According to r2SCAN+rVV10, CrCu<sub>2</sub>Te<sub>4</sub> (I-42m, no. 121) has an energy cost of exfoliation per unit area (ΔE<sub>exf</sub>) of 27.7 meV Å⁻², an exfoliation energy per atom of 126 meV/atom, a monolayer density of states at the Fermi level of 0.38 per eV per atom, a monolayer work function of 5.09 eV and a vertical distance between the top and bottom atoms of a layer of 3.12 Å.

At the r2SCAN with HSE06 band edges level, a missing arsenic atom (V<sub>As</sub>) in ZnSiAsP (I2<sub>1</sub>2<sub>1</sub>2<sub>1</sub>, no. 24) (at the defect's most favorable μ limit) shows a formation energy at the VBM for charge state +1 of 1.68 eV, a formation energy at the VBM for charge state 0 of 2.44 eV and a formation energy at the VBM for charge state -1 of 3.38 eV.

At the r²SCAN level, a (001)-oriented surface of SnGaPdIrSr (P4/nmm, no. 129) (top layer a half-occupied layer of Sr, then Sn) shows a WF of 2.5 eV.

At the r2SCAN+rVV10 with HSE06 band edges level, yttrium-site zirconium (Zr<sub>Y</sub>) in AgYTe<sub>2</sub> (P-42<sub>1</sub>m, no. 113) shows a (0/+1) CTL above the VBM of 0.77 eV, a (0/+1) CTL below the CBM of 0.68 eV, a (-1/0) CTL above the VBM of 1.38 eV and a (-1/0) CTL below the CBM of 0.07 eV.

At the r2SCAN+rVV10 level, a neutral Ru vacancy in Gd7RuI12 (R-3) (Ru-rich) shows a formation energy of 1.5 eV.

At the r2SCAN with HSE06 band edges level, phosphorus-site silicon (Si<sub>P</sub>) in SrP<sub>2</sub> (P2<sub>1</sub>/c, no. 14) (Wyckoff site 4e at 0.43, 0.6, 0.28, growth conditions giving the lowest defect formation energy) shows a defect formation energy E^f for a mid-gap Fermi level of 1.62 eV.

At the r²SCAN level, a (001)-oriented surface of titanyl sulfate (Pnma, no. 62) (top layer O, then Ti, from the bulk band edges) shows a CBM depth below vacuum of 4.4 eV.

At the r²SCAN level, a (001)-oriented surface of Pt<sub>3</sub>Ni (Cmmm, no. 65) (top layer a half-occupied layer of NiPt, then 2 Pt) shows a displacement of surface nickel atoms away from the middle of the slab of -0.34 Å and a displacement of surface platinum atoms away from the middle of the slab of -0.16 Å.

At the r2SCAN with HSE06 band edges level, interstitial H in AlN (Fm-3m) (in the growth that favours it most) shows a defect formation energy E^f for a mid-gap Fermi level of 4.05 eV.

According to r2SCAN with HSE06 band edges, strontium-site lithium (Li<sub>Sr</sub>) in Sc<sub>2</sub>SrF<sub>8</sub> (C2/m, no. 12) (remark: further charges may be stable) has a (-1/0) CTL above the VBM of 2.68 eV and a (-1/0) CTL below the CBM of 5.42 eV.

According to HSE06, a zinc–vacancy defect pair (Zn<sub>In</sub>–V<sub>In</sub>) in bixbyite indium oxide (remark: Zn_In–v_In(-4) may not be converged) has a metastable (-4/-3) CTL above the VBM of 2.52 eV and a metastable (-4/-3) CTL below the CBM of 0.08 eV.

According to r2SCAN+U, columbite-type nickel metavanadate has a magnetic moment per atom of 0.2 μB per atom.

According to HSE06, a (0001)-oriented surface of glaserite-type Mo<sub>2</sub>NaCs<sub>3</sub>O<sub>8</sub> (top layer a half-occupied layer of Na, then Cs, from the bulk band edges) has a CBM depth below vacuum of -0.1 eV.

At the HSE06 level, a barium–tungsten defect pair (Ba<sub>Hf</sub>–W<sub>Hf</sub>) in monoclinic hafnium oxide (remark: the host may rearrange around Ba_Hf–W_Hf(+2); the host may rearrange around Ba_Hf(0)) shows an association energy for (Ba<sub>Hf</sub>-W<sub>Hf</sub>)<sup>+2</sup> from Ba<sub>Hf</sub><sup>0</sup> + W<sub>Hf</sub><sup>+2</sup> (positive if bound) of -0.15 eV.

At the r²SCAN level, diffusion of oxygen-site sulfur via oxygen vacancies in titanium dioxide (P4<sub>2</sub>/mnm, no. 136) (rutile, q = +2) shows an E<sub>mig</sub> within the (0 0 1) plane of 1.60 eV, a highest transition-state energy among solute hops of 0.26 eV and an upper-bound estimate of the three-dimensional migration energy barrier of 1.71 eV.

According to r2SCAN on a learned potential's paths, strontium diffusion via vacancies in IrSrO<sub>4</sub> (C2/c, no. 15) (ion charge: 2, path: the easiest that leads in all three directions) has a migration barrier E<sub>m</sub> for 3D percolation of 1.14 eV.